First-principles data

When La2PdO2 (I4/mmm) is calculated with r2SCAN, the La–O nearest-neighbor distance is 2.36 Å and the La–Pd nearest-neighbor distance is 3.45 Å.

When Nb3Br8 (R-3m) is calculated with r²SCAN+rVV10, the Nb–Br nearest-neighbor distance is 2.57 Å.

When Y₅Ge₂B₈ (P4/mbm, No. 127) is calculated with r2SCAN, the distance between nearest boron atoms is 1.76 Å, the distance between nearest germanium atoms is 2.45 Å and the Y–B nearest-neighbor distance is 2.64 Å.

We ran r²SCAN+rVV10 on C₁₂H₁₀Cl₂N₄Zn (C2/c, No. 15) and found that its C–H nearest-neighbor distance is 1.08 Å, its C–N nearest-neighbor distance is 1.32 Å, its distance between nearest carbon atoms is 1.36 Å, its Zn–N nearest-neighbor distance is 2.00 Å and its Zn–Cl nearest-neighbor distance is 2.25 Å.

When Fe₅Pd₂Pt₅ (C2/m, No. 12) is calculated with r2SCAN, the Fe–Pt nearest-neighbor distance is 2.57 Å and the Fe–Pd nearest-neighbor distance is 2.63 Å.

We ran r²SCAN+U on K₂Fe(SeO₄)₂·2H₂O (P-1, No. 2) and found that its H–O nearest-neighbor distance is 0.98 Å, its Se–O nearest-neighbor distance is 1.63 Å, its Fe–O nearest-neighbor distance is 2.11 Å and its K–O nearest-neighbor distance is 2.74 Å.

When Hf₃RuZn₂ (P4/mmm, No. 123) is calculated with r2SCAN, the Hf–Ru nearest-neighbor distance is 2.80 Å and the Hf–Zn nearest-neighbor distance is 2.83 Å.

We ran r2SCAN on SrPbGeO₅ (C2/c, No. 15) and found that its Ge–O nearest-neighbor distance is 1.76 Å, its Pb–O nearest-neighbor distance is 2.04 Å and its Sr–O nearest-neighbor distance is 2.41 Å.